Simulation summary

crystal  symmetry  case  functional  remark  E_f [eV]
La2Ir4ZnGe3  P-4m2  neutral H interstitial, 30-atom cell, from the pure elements  mBEEF  doubtful: it includes the strain energy of another functional's geometry  0.2
Mn2Ga2Ge  P-3m1  neutral Ge self-interstitial, 30-atom cell, chemical potentials of the pure elements  hybrid DFT (HSE06)  doubtful: it includes the strain energy of another functional's geometry  1.9
TaW5Mo2  Pbam  neutral W antisite on the Mo site, 32-atom cell, chemical potentials of the pure elements  r2SCAN+SOC  doubtful: it includes the strain energy of another functional's geometry  0.0
Y6Sb5Se  C2/m  neutral N interstitial, 36-atom cell, from the pure elements  MS-PBEl  doubtful: it includes the strain energy of another functional's geometry  0.5
Co2GaGe2  P-3m1  neutral Co vacancy, 30-atom cell, from the pure elements  mBEEF  doubtful: it includes the strain energy of another functional's geometry  0.8
ZnAl2Se3Te  P1  neutral Te vacancy, 35-atom cell, from the pure elements  DFT-PBEsol  -  2.5
Pb5CdSe3Te3  P1  neutral Pb vacancy (next to 5 Se and 1 Te), 24-atom cell, from the pure elements  DFT-PBEsol  -  2.0
PtNi5Al6  Pmmm  neutral Pt antisite on the Al site (next to 6 Al and 8 Ni), 24-atom cell, chemical potentials of the pure elements  hybrid DFT (HSE06)  doubtful: it includes the strain energy of another functional's geometry  0.5
AuAg3  I4/mmm  neutral Ag vacancy (site 2 of 2), 32-atom host supercell, Au-rich regime  mBEEF  doubtful: it includes the strain energy of another functional's geometry  0.6
Mg3Sc4Rh  P4/mmm  neutral Sc vacancy (12-fold site), 32-atom cell, chemical potentials of the pure elements  PET-OMat-S (machine-learned potential)  doubtful: it relaxed to a cell whose proportions differ from the given one's by over 8%  1.4
Sr2CoReO6  P21/c  neutral O vacancy (site 2 of 3), 40-atom cell, chemical potentials of the pure elements  DFT-PBEsol  not the ground state; doubtful  4.5
Cs2PtSSe  Imm2  neutral Pt vacancy, 35-atom cell, chemical potentials of the pure elements  PET-OMat-S (machine-learned potential)  -  2.0
In2Al5P3Sb4  Cm  neutral Al antisite on the P site (next to 1 Al and 3 In), 42-atom cell, chemical potentials of the pure elements  hybrid DFT (HSE06)  doubtful: it includes the strain energy of another functional's geometry  3.0
Mo2Ir3B5  Imm2  neutral B vacancy (site 3 of 3), 50-atom cell, chemical potentials of the pure elements  DFT (r2SCAN)  -  2.5
InAl4P4Sb  R3m  neutral P antisite on the In site, 40-atom cell, chemical potentials of the pure elements  SevenNet-l3i5 (machine-learned potential)  -  0.9
Ba3Ru2ZnO9  P-3m1  neutral O vacancy (next to 2 Ru), 30-atom cell, chemical potentials of the pure elements  DFT (r2SCAN)  -  3.7
Sr2AlBiO6  I4/m  neutral Sr vacancy, 30-atom cell, chemical potentials of the pure elements  DFT-PBEsol  -  9.2
Y3GeTe2  P-3m1  neutral interstitial B atom, 24-atom cell, chemical potentials of the pure elements  WC  doubtful: it includes the strain energy of another functional's geometry  2.5
NaIn3  Pm-3m  neutral In vacancy, 32-atom host supercell, In-rich regime  DFT (LDA)  doubtful: it includes the strain energy of another functional's geometry  0.7
PtSeTe  P3m1  neutral Te-on-Pt antisite (site 5 of 5), 45-atom cell, from the pure elements  DFT (r2SCAN)  doubtful: it includes the strain energy of another functional's geometry  2.0
BaPtBi  P-6m2  neutral Pt antisite on the Bi site, 24-atom cell, chemical potentials of the pure elements  hybrid DFT (HSE06)  doubtful: it includes the strain energy of another functional's geometry  1.3
KHO  P21/c  neutral O vacancy, 24-atom cell, chemical potentials of the pure elements  DFT-PBEsol  -  3.9
Hf3InN  Cmcm  neutral Hf vacancy (14-fold site), 30-atom cell, chemical potentials of the pure elements  DFT-PBEsol  -  2.8
BaMgZn2Ga2  P-3m1  neutral Ba vacancy, 24-atom cell, chemical potentials of the pure elements  PET-OMat-S (machine-learned potential)  -  2.3